Q: What does r2SCAN give for VPd3 in No. 194?
A: The ε2^inter(0.5 eV) is 74, the ε2^inter(0.75 eV) is 63, the ε2^inter(1 eV) is 67, the ε2^inter(1.25 eV) is 34, the ε2^inter(1.5 eV) is 27 and the ε2^inter(2 eV) is 33.

Task: estimate the r2SCAN result for V2CrPtN in No. 123.
Answer: ε2^inter(0.5 eV) 41, ε2^inter(0.75 eV) 40, ε2^inter(1 eV) 32, ε2^inter(1.25 eV) 31, ε2^inter(1.5 eV) 32 and ε2^inter(2 eV) 25

Q: What does r2SCAN give for CuAgAu2 in No. 123?
A: The ε2^inter(0.5 eV) is 26, the ε2^inter(0.75 eV) is 20, the ε2^inter(1 eV) is 11, the ε2^inter(1.25 eV) is 5.2, the ε2^inter(1.5 eV) is 2.7 and the ε2^inter(2 eV) is 3.9.

Q: What does r2SCAN give for ScPtZn in Cmcm?
A: The ε2^inter(0.5 eV) is 45, the ε2^inter(0.75 eV) is 35, the ε2^inter(1 eV) is 32, the ε2^inter(1.25 eV) is 24, the ε2^inter(1.5 eV) is 16 and the ε2^inter(2 eV) is 11.

Q: What does r2SCAN give for Sr2NiPd3Ga4 in No. 115?
A: The ε2^inter(0.5 eV) is 91, the ε2^inter(0.75 eV) is 55, the ε2^inter(1 eV) is 35, the ε2^inter(1.25 eV) is 24, the ε2^inter(1.5 eV) is 20 and the ε2^inter(2 eV) is 11.

Q: What does r²SCAN+rVV10 give for SrPdSb in No. 187?
A: The ε2^inter(0.5 eV) is 0.61, the ε2^inter(0.75 eV) is 11, the ε2^inter(1 eV) is 19, the ε2^inter(1.25 eV) is 2.4, the ε2^inter(1.5 eV) is 0.63 and the ε2^inter(2 eV) is 7.5.

Task: estimate the r2SCAN result for LaYPt4Sn2 in No. 187.
Answer: ε2^inter(3 eV) 9.4 and ε2^inter(5 eV) 9.0

Q: What does r2SCAN give for MgRu6Si5 in No. 71?
A: The ε2^inter(3 eV) is 16 and the ε2^inter(5 eV) is 8.2.